Formula & Symmetry & System & Functional & Remark & Result & observed \\
\hline
RuRh₃ & I4/mmm & - & HSE06 hybrid DFT & - & volume 13.4 Å³/atom & - \\
InAl₃N₄ & P3m1 & +2% uniaxial strain along [0001] & r2SCAN meta-GGA & without LO-TO splitting & top optical phonon 818 cm-1 & - \\
Na2HOBr & P21/m & - & DFT (PBEsol) & - & mean electron mass 0.35 m_e & - \\
SrLuAgSe₃ & C2/m & - & optB88-vdW & doubtful: it includes the strain energy of another functional's geometry & energy of formation -1.53 eV/atom & - \\
BaCdGe & P6₃/mmc & on the lattice of BaAuGe & r2SCAN+rVV10 & - & density of states within about 0.2 eV of the Fermi level 0.263 states/eV per atom & - \\
β-zirconium monosilicide & Cmcm & +3% biaxial strain in the (010) plane, other dimensions held & WC & - & density of states within about 0.2 eV of the Fermi level 0.336 states/eV per atom & - \\
PbZn₃Se₃Te & P3m1 & on the lattice of CdZn3Se3Te & DFT (PBEsol) & - & lowest optical phonon at the zone centre (negative if imaginary) -25.53 cm⁻¹ & - \\
Al₂AsSb & P-4m2 & - & DFT (PBEsol) & - & elastic constant C13 46.40 GPa; elastic constant C33 91.83 GPa; elastic constant C44 42.18 GPa; Poisson's ratio (Hill average) 0.272; Vickers hardness (empirical estimate) 5.008 GPa; longitudinal speed of sound in a polycrystal 5.144 km/s & - \\
Sc₂Se₂O₆ClF & Pm & - & HSE06+BSE & - & binding energy of the lowest direct exciton 1.414 eV; energy of the lowest bright exciton 4.274 eV; refractive index at 589 nm with excitons 1.987 & - \\
CrMn₂Pd & Fm-3m & - & DFT (PBEsol) & doubtful & density of states within about 0.2 eV of the Fermi level 1.150 states/eV per atom; mean Fermi velocity 2.692 10⁵ m/s; spin polarisation near the Fermi level -5.78 %; largest spin moment on one atom 3.251 μB & - \\
HgZn₇Te₈ & P3m1 & - & TASK & - & hole mass (harmonic mean over directions) 0.354 m_e & - \\
In₄SbPBi₂ & I-4 & +2% biaxial strain in the (001) plane & WC & - & calculated band gap 0.00 eV & - \\
rock-salt zirconium mononitride & - & -3% biaxial strain in the (111) plane & DFT-LDA & - & calculated band gap 0.00 eV & unstrained ZrN (NaCl type, Fm-3m): band gap = 0 eV (a metal, no gap) \\
SnSi₂C₃ & Imm2 & - & PET-OMAD-S (machine-learned potential) & - & energy of mixing from SiC and SnC in the F-43m structure 56.55 meV/atom & - \\
Ba₄SeTe₃ & Cmmm & - & r2SCAN meta-GGA & - & longest distance from Te to its first shell of neighbours 3.553 Å & - \\
CuHg₂AlS₄ & I-4 & - & PET-MAD-S 1.6 (machine-learned potential) & - & elastic constant C44 32.19 GPa; Poisson's ratio (Hill average) 0.356; longitudinal speed of sound in a polycrystal 4.036 km/s; transverse speed of sound in a polycrystal 1.910 km/s; elastic Debye temperature 228.8 K & - \\
TaIr2Ni & P4/mmm & - & r2SCAN-L & - & energy of formation -0.54 eV/atom & - \\
WAgPtNi & I-4m2 & on the lattice of WRhPtNi & r2SCAN meta-GGA & - & mean distance to the nearest neighbour 2.682 Å; mean distance from the Ag site to its 12 nearest neighbours 2.686 Å & - \\
SiSn & P3m1 & - & PET-OMat-S (machine-learned potential) & - & volume 28.0 Å³/atom & - \\
Y₂RuNiZn & Imm2 & -2% biaxial strain in the (001) plane & mBEEF & - & calculated band gap 0.00 eV & - \\
YCoSi & P4/nmm & - & DFT (PBEsol) & without LO-TO splitting & top optical phonon 368 cm-1 & - \\
HgZn₅S₄Te₂ & R3 & - & MS0 & - & calculated band gap 0.90 eV & - \\
Cu₂AlGaSTe₃ & P1 & - & r2SCAN+D3(BJ)-ATM & - & hole mass (harmonic mean over directions) 0.300 m_e & - \\
NaMgSbO₄ & I-4 & at 20 GPa & DFT (PBEsol) & - & lowest optical phonon at the zone centre (negative if imaginary) 155.6 cm⁻¹ & - \\
geikielite (MgTiO3) & R-3 & +2% biaxial strain in the (11-20) plane & r2SCAN meta-GGA & - & lowest optical phonon at the zone centre (negative if imaginary) 213.7 cm⁻¹; mean electronic relative permittivity 4.363; long-wavelength refractive index (mean over directions) 2.089 & unstrained MgTiO3 (geikielite (hexagonal), R-3): refractive index = 2.19 (mean index) \\
CaPbN₂ & I-42d & - & HSE06 hybrid DFT & - & calculated smallest direct gap 1.355 eV & - \\
Pb₇Se₆Te & R3m & - & MACE-MPA-0 (machine-learned potential) & - & energy of formation -0.39 eV/atom & - \\
MgZnSeTe & Cc & - & DFT (PBEsol) & - & volume 27.2 Å³/atom & - \\
ScNiCuAl & F-43m & - & r2SCAN meta-GGA & - & energy of formation -0.52 eV/atom & - \\
Ti₄WNi₃ & P4/mmm & - & EAM (force field) & doubtful: it relaxed to a cell whose proportions differ from the given one's by over 8% & shear modulus (Hill average) 55.57 GPa; Young's modulus (Hill average) 147.8 GPa; elastic constant C11 184.7 GPa; elastic constant C12 126.1 GPa; elastic constant C13 128.0 GPa; elastic constant C33 168.2 GPa & - \\
HfTiSnO6 & P312 & at 4.5 GPa & DFT (PBEsol) & - & calculated smallest direct gap 2.589 eV & - \\
Ca₂Ag₃Sn & R-3m & - & r2SCAN meta-GGA & - & density of states within about 0.2 eV of the Fermi level 0.468 states/eV per atom; Drude plasma energy (mean over directions) 4.684 eV; Drude plasma energy (in the basal plane) 4.168 eV; Drude plasma energy (along c) 5.574 eV; resistivity times mean free path, ρλ (mean over directions) 15.51 10⁻¹⁶ Ω m²; resistivity times mean free path, ρλ (in the basal plane) 18.42 10⁻¹⁶ Ω m² & - \\